First-principles data

## hcp Ca (P63/mmc), (0001) top surface, current along [11-20], single crystal with fully diffuse surfaces
r2SCAN + a Boltzmann size-effect model results
295 K resistivity of a 5 nm-thick film: 20.1 uOhm cm
295 K resistivity of a 10 nm-thick film: 15.2 uOhm cm
295 K resistivity of a 20 nm-thick film: 12.3 uOhm cm

## Rh, single-crystalline, specularity parameter p = 0, average over crystal orientations
PBEsol + a Boltzmann size-effect model results
295 K resistivity of a 5 nm-thick film: 7.19 uOhm cm
295 K resistivity of a 10 nm-thick film: 5.65 uOhm cm
295 K resistivity of a 20 nm-thick film: 4.84 uOhm cm
295 K resistivity of a 50 nm-thick film: 4.37 uOhm cm

## Al₂Zn₂Ca (I4/mmm, no. 139), single-crystalline, specularity parameter p = 0, average over crystal orientations
r2SCAN + a Boltzmann size-effect model results
remark: not checked against measurements; its bulk resistivity comes from a calculation that missed its lab check
295 K resistivity of a 5 nm-thick film: 19.7 uOhm cm
295 K resistivity of a 10 nm-thick film: 14.4 uOhm cm
295 K resistivity of a 20 nm-thick film: 11.5 uOhm cm
295 K resistivity of a 50 nm-thick film: 9.72 uOhm cm

## tetra-auricupride (AuCu), single-crystalline, specularity parameter p = 0, average over crystal orientations
RPBE + a Boltzmann size-effect model results
remark: not checked against measurements; its bulk resistivity comes from a calculation that missed its lab check; the lattice has imaginary phonons at 295 K in one or more functionals
295 K resistivity of a 5 nm-thick film: 10.7 uOhm cm
295 K resistivity of a 10 nm-thick film: 7.28 uOhm cm
295 K resistivity of a 20 nm-thick film: 5.39 uOhm cm
295 K resistivity of a 50 nm-thick film: 4.16 uOhm cm

## Ni₂ZrSi₂ (I4/mmm, no. 139), single-crystalline, (101) top surface, in-plane current with I ⟂ [010], specularity parameter p = 0 at all surfaces
r2SCAN + a Boltzmann size-effect model results
remark: not checked against measurements; its bulk resistivity comes from a calculation that missed its lab check
295 K resistivity of a 5 nm-thick film: 16.8 uOhm cm
295 K resistivity of a 10 nm-thick film: 13.1 uOhm cm
295 K resistivity of a 20 nm-thick film: 11.2 uOhm cm

## 9R Li (R3̄m, no. 166), single-crystalline, (101̄1) top surface, in-plane current with I ⟂ [1̄21̄0], specularity parameter p = 0 at all surfaces
r2SCAN + a Boltzmann size-effect model results
295 K resistivity of a 5 nm-thick film: 19.3 uOhm cm
295 K resistivity of a 10 nm-thick film: 14.2 uOhm cm
295 K resistivity of a 20 nm-thick film: 11.4 uOhm cm

## hexagonal MgB₂, monocrystalline with (101̄1) top facet, current flow along [1̄21̄0], zero surface specularity
r2SCAN + a Boltzmann size-effect model results
remark: not checked against measurements; its bulk resistivity comes from a calculation that missed its lab check
295 K resistivity of a 5 nm-thick film: 15.3 uOhm cm
295 K resistivity of a 10 nm-thick film: 11.3 uOhm cm
295 K resistivity of a 20 nm-thick film: 8.89 uOhm cm

## TiRh3 (Pm-3m), averaged over orientations, single crystal with fully diffuse surfaces
RPBE + a Boltzmann size-effect model results
remark: not checked against measurements; its bulk resistivity comes from a calculation that missed its lab check
295 K resistivity of a 5 nm-thick film: 21.2 uOhm cm
295 K resistivity of a 10 nm-thick film: 17.5 uOhm cm
295 K resistivity of a 20 nm-thick film: 15.6 uOhm cm
295 K resistivity of a 50 nm-thick film: 14.5 uOhm cm

## Co₂CaSi₂ (I4/mmm, no. 139), single-crystalline, (100) top surface, in-plane current with I ⟂ [010], specularity parameter p = 0 at all surfaces
r2SCAN + a Boltzmann size-effect model results
remark: not checked against measurements; its bulk resistivity comes from a calculation that missed its lab check
295 K resistivity of a 5 nm-thick film: 16.9 uOhm cm
295 K resistivity of a 10 nm-thick film: 13.0 uOhm cm
295 K resistivity of a 20 nm-thick film: 10.6 uOhm cm

## C54 TiSi₂, (110)-oriented top face, current direction [11̄0], single-crystalline, specularity p = 0, setting with a < b < c
r2SCAN + a Boltzmann size-effect model results
remark: not checked against measurements; its bulk resistivity comes from a calculation that missed its lab check
295 K resistivity of a 5 nm-thick film: 22.8 uOhm cm
295 K resistivity of a 10 nm-thick film: 17.0 uOhm cm
295 K resistivity of a 20 nm-thick film: 13.9 uOhm cm

## CoMo₂B₂ (Immm, no. 71), single-crystalline, specularity parameter p = 0, average over crystal orientations
RPBE + a Boltzmann size-effect model results
remark: not checked against measurements; its bulk resistivity comes from a calculation that missed its lab check
295 K resistivity of a 5 nm-thick film: 33.5 uOhm cm
295 K resistivity of a 10 nm-thick film: 27.7 uOhm cm
295 K resistivity of a 20 nm-thick film: 24.8 uOhm cm
295 K resistivity of a 50 nm-thick film: 23.2 uOhm cm

## Ag₂LiGe (Fm3̄m, no. 225), monocrystalline with (001) top facet, current flow along [110], zero surface specularity
r2SCAN + a Boltzmann size-effect model results
remark: not checked against measurements; its bulk resistivity comes from a calculation that missed its lab check; the phonons aren't converged
295 K resistivity of a 5 nm-thick film: 25.1 uOhm cm
295 K resistivity of a 10 nm-thick film: 19.4 uOhm cm
295 K resistivity of a 20 nm-thick film: 16.2 uOhm cm

## C40 VSi₂, single-crystalline, (101̄0) top surface, in-plane current with I ⟂ [1̄21̄0], specularity parameter p = 0 at all surfaces
r2SCAN + a Boltzmann size-effect model results
remark: not checked against measurements; its bulk resistivity comes from a calculation that missed its lab check
295 K resistivity of a 5 nm-thick film: 41.9 uOhm cm
295 K resistivity of a 10 nm-thick film: 37.4 uOhm cm
295 K resistivity of a 20 nm-thick film: 35.3 uOhm cm

## C40 TaSi₂ (P6₂22, no. 180), single-crystalline, specularity parameter p = 0, average over crystal orientations
r2SCAN + a Boltzmann size-effect model results
remark: not checked against measurements; its bulk resistivity comes from a calculation that missed its lab check
295 K resistivity of a 5 nm-thick film: 53.2 uOhm cm
295 K resistivity of a 10 nm-thick film: 42.6 uOhm cm
295 K resistivity of a 20 nm-thick film: 37.0 uOhm cm
295 K resistivity of a 50 nm-thick film: 33.7 uOhm cm

## Ni₃Li₅N₃ (P6̄2m, no. 189), single-crystalline, (0001) top surface, in-plane current with I ⟂ [112̄0], specularity parameter p = 0 at all surfaces
r2SCAN + a Boltzmann size-effect model results
remark: not checked against measurements; its bulk resistivity comes from a calculation that missed its lab check
295 K resistivity of a 5 nm-thick film: 804 uOhm cm
295 K resistivity of a 10 nm-thick film: 419 uOhm cm
295 K resistivity of a 20 nm-thick film: 227 uOhm cm

## B2 AuMg (Pm3̄m, no. 221), single-crystalline, (111) top surface, in-plane current with I ⟂ [101̄], specularity parameter p = 0 at all surfaces
r2SCAN + a Boltzmann size-effect model results
remark: not checked against measurements; its bulk resistivity comes from a calculation that missed its lab check
295 K resistivity of a 5 nm-thick film: 15.9 uOhm cm
295 K resistivity of a 10 nm-thick film: 10.8 uOhm cm
295 K resistivity of a 20 nm-thick film: 8.17 uOhm cm

## Al₂RhLi (Fm3̄m, no. 225), single-crystalline, specularity parameter p = 0, average over crystal orientations
r2SCAN + a Boltzmann size-effect model results
remark: not checked against measurements; its bulk resistivity comes from a calculation that missed its lab check
295 K resistivity of a 5 nm-thick film: 16.5 uOhm cm
295 K resistivity of a 10 nm-thick film: 12.6 uOhm cm
295 K resistivity of a 20 nm-thick film: 10.5 uOhm cm
295 K resistivity of a 50 nm-thick film: 9.29 uOhm cm

## Cu3Au-type Cu₃Pd, single-crystalline, specularity parameter p = 0, average over crystal orientations
RPBE + a Boltzmann size-effect model results
remark: not checked against measurements; its bulk resistivity comes from a calculation that missed its lab check
295 K resistivity of a 5 nm-thick film: 10.9 uOhm cm
295 K resistivity of a 10 nm-thick film: 7.40 uOhm cm
295 K resistivity of a 20 nm-thick film: 5.42 uOhm cm
295 K resistivity of a 50 nm-thick film: 4.11 uOhm cm

## Co₂YB₂ (I4/mmm, no. 139), single-crystalline, (110) top surface, in-plane current with I ⟂ [11̄0], specularity parameter p = 0 at all surfaces
r2SCAN + a Boltzmann size-effect model results
remark: not checked against measurements; its bulk resistivity comes from a calculation that missed its lab check
295 K resistivity of a 5 nm-thick film: 20.3 uOhm cm
295 K resistivity of a 10 nm-thick film: 15.0 uOhm cm
295 K resistivity of a 20 nm-thick film: 12.1 uOhm cm

## Ni₂ScSi₂ (I4/mmm, no. 139), monocrystalline with (111) top facet, current flow along [11̄0], zero surface specularity
r2SCAN + a Boltzmann size-effect model results
remark: not checked against measurements; its bulk resistivity comes from a calculation that missed its lab check
295 K resistivity of a 5 nm-thick film: 29.7 uOhm cm
295 K resistivity of a 10 nm-thick film: 25.3 uOhm cm
295 K resistivity of a 20 nm-thick film: 22.9 uOhm cm

## β1-NiZn (P4/mmm), (101) top surface, current along [010], single crystal with fully diffuse surfaces
r2SCAN + a Boltzmann size-effect model results
remark: not checked against measurements; its bulk resistivity comes from a calculation that missed its lab check
295 K resistivity of a 5 nm-thick film: 15.8 uOhm cm
295 K resistivity of a 10 nm-thick film: 11.2 uOhm cm
295 K resistivity of a 20 nm-thick film: 8.43 uOhm cm

## LiBi (P4/mmm), averaged over orientations, single crystal with fully diffuse surfaces
r2SCAN + SOC + a Boltzmann size-effect model results
remark: not checked against measurements; its bulk resistivity comes from a calculation that missed its lab check
295 K resistivity of a 5 nm-thick film: 38.4 uOhm cm
295 K resistivity of a 10 nm-thick film: 30.3 uOhm cm
295 K resistivity of a 20 nm-thick film: 26.3 uOhm cm
295 K resistivity of a 50 nm-thick film: 24.1 uOhm cm

## C49 HfSi₂, monocrystalline with (010) top facet, current flow along [001], zero surface specularity
r2SCAN + a Boltzmann size-effect model results
remark: not checked against measurements; its bulk resistivity comes from a calculation that missed its lab check
295 K resistivity of a 5 nm-thick film: 20.4 uOhm cm
295 K resistivity of a 10 nm-thick film: 16.2 uOhm cm
295 K resistivity of a 20 nm-thick film: 13.9 uOhm cm

## Pd₅Ca (P6/mmm, no. 191), single-crystalline, specularity parameter p = 0, average over crystal orientations
RPBE + a Boltzmann size-effect model results
remark: not checked against measurements; its bulk resistivity comes from a calculation that missed its lab check
295 K resistivity of a 5 nm-thick film: 33.0 uOhm cm
295 K resistivity of a 10 nm-thick film: 27.2 uOhm cm
295 K resistivity of a 20 nm-thick film: 24.2 uOhm cm
295 K resistivity of a 50 nm-thick film: 22.5 uOhm cm